{"compound": "hexagonal TiCuAg", "space_group": "P6₃/mmc", "method": "EAM (force field)", "Hill shear modulus [GPa]": 27.46, "Young's modulus (Voigt–Reuss–Hill average) [GPa]": 76.11, "maximum zone-centre vibrational frequency of the computational cell [cm⁻¹]": 310.0, "alloy formation enthalpy from the P6/mmm parent compounds TiCu₂ and TiAg₂ [meV/atom]": 28.21, "Poisson's ratio ν_H in the Hill approximation": 0.386, "longitudinal acoustic velocity (polycrystalline average) [km/s]": 4.430}
{"compound": "monoclinic CdHgSeTe", "space_group": "Pm", "system": "-1.6% uniaxial strain along [001]", "method": "DFT (r2SCAN)", "cell length a [Å]": 6.409, "lattice constant b [Å]": 4.511, "cell parameter along the c axis [Å]": 8.868, "calculated density [g/cm³]": 6.730, "average nearest-neighbor distance [Å]": 2.714, "minimum first-shell coordination distance d_min of Se [Å]": 2.668}
{"compound": "rhombohedral Al₇N₂P₄As", "space_group": "R3m", "method": "r2SCAN+D3(BJ)-ATM", "formation energy per atom [eV per atom]": -0.66}
{"compound": "chalcopyrite BeGeN₂", "system": "-0.8% biaxial strain in the (100) plane", "method": "DFT (r2SCAN)", "remark": "without LO-TO splitting", "highest-frequency Γ mode without LO–TO splitting [cm⁻¹]": 788}
{"compound": "tetragonal CaAg₂SnSe₄", "space_group": "I-4", "method": "PET-OMat-S (machine-learned potential)", "Hill shear modulus [GPa]": 8.95, "Young's modulus (Voigt–Reuss–Hill average) [GPa]": 24.92, "elastic stiffness coefficient c11 [GPa]": 44.00, "elastic stiffness coefficient c12 [GPa]": 34.76, "elastic stiffness coefficient c13 [GPa]": 34.67, "elastic stiffness coefficient c33 [GPa]": 50.41}
{"compound": "Ca2Al2Se5", "space_group": "P-3m1", "method": "rev-vdW-DF2", "average volume per atom [Å³/atom]": 26.0}
{"compound": "tetragonal Ba₂MnZn₂As₂O₂", "space_group": "I4/mmm", "method": "DFT (r2SCAN)", "average volume per atom [Å³/atom]": 19.3}
{"compound": "orthorhombic CuSi₂P₃", "space_group": "Imm2", "method": "DFT (r2SCAN)", "softest optical mode frequency at q = 0 (negative if unstable) [cm⁻¹]": 100.8, "orientation-averaged phonon thermal conductivity at 300 K [W/m-K]": 30.45, "average lattice thermal conductivity of the isotopically pure crystal at 300 K [W/m-K]": 30.95}
{"compound": "tetragonal Tl₂WO₄", "space_group": "I-42m", "method": "DFT (PBEsol)", "average volume per atom [Å³/atom]": 26.3}
{"compound": "monoclinic NaCd₂InSe₃S", "space_group": "Cm", "method": "DFT (r2SCAN)", "average electron effective mass [mₑ]": 0.17}
{"compound": "monoclinic Ca₃AlGa₂Si₂NbO₁₄", "space_group": "C2", "system": "-0.5% uniaxial strain along [100]", "method": "DFT (r2SCAN)", "average volume per atom [Å³/atom]": 12.1}
{"compound": "orthorhombic GaAl₄N₅", "space_group": "Imm2", "method": "mBEEF", "remark": "doubtful", "hole effective mass (harmonic mean over directions) [mₑ]": 0.903}